DFT results

With r²SCAN, we obtain for Pt4Pd3W (I4/mmm, no. 139) a B_0 of 241 GPa.
Calculations on lithia (Li2O) (Pnma, no. 62) with r²SCAN yield a B_0 of 80 GPa. Experimentally, it has a bulk modulus of 188 GPa (anti-cottunite).
Calculations on Zn2Au2Y2LaSi4 (Immm, no. 71) with r²SCAN yield a B_0 of 101 GPa.
With r²SCAN, we obtain for In3Ca7N2 (Cmmm, no. 65) a B_0 of 48 GPa.
Calculations on BiBaF7 (Pa-3, no. 205) with r²SCAN yield a B_0 of 51 GPa.
With r²SCAN, we obtain for SnZn2PtSr (Imm2, no. 44) a B_0 of 66 GPa.
With r2SCAN+rVV10, we obtain for BaP3 (C2/m, no. 12) a B_0 of 48 GPa.
Calculations on Zn3N2 (Ia-3) with r²SCAN yield a B_0 of 152 GPa.
With r²SCAN, we obtain for CuRh5La8 (I-4, no. 82) a B_0 of 57 GPa.
With r²SCAN, we obtain for TiTa2Ru3 (P4/mmm) a B_0 of 254 GPa.
With r2SCAN+U, we obtain for Bi2MnTiO6 (R3) a B_0 of 94 GPa.
With r²SCAN, we obtain for La3RhZn (Fmmm) a B_0 of 52 GPa.
Calculations on terbium disulfide (TbS2) (P2_1/c, no. 14) with r²SCAN yield a B_0 of 87 GPa.
Calculations on CrRuAs (Pnma) with r²SCAN yield a B_0 of 159 GPa.
With r²SCAN, we obtain for Hf7SrO15 (P-1, no. 2) a B_0 of 166 GPa.
Calculations on C9H15NO2 (P1, no. 1) with r2SCAN+rVV10 yield a B_0 of 12 GPa.
With r²SCAN, we obtain for Sc3Ni4B4C3 (I4/mmm) a B_0 of 197 GPa.
Calculations on RuTiP (Pnma, no. 62) with r²SCAN yield a B_0 of 232 GPa.
Calculations on GaLa5Te4 (I4/m, no. 87) with r2SCAN+rVV10 yield a B_0 of 57 GPa.
Calculations on HfInCuS3 (P2_1/m, no. 11) with r²SCAN yield a B_0 of 41 GPa.
Calculations on Au2MgCa (R-3m, no. 166) with r²SCAN yield a B_0 of 48 GPa.
Calculations on Zn3RhCa2 (P6_3/mmc, no. 194) with r²SCAN yield a B_0 of 69 GPa.
Calculations on Ca5Si2N6 (C2/m, no. 12) with r²SCAN yield a B_0 of 104 GPa.
With r²SCAN, we obtain for GaZn4Au3La2 (P-4m2, no. 115) a B_0 of 91 GPa.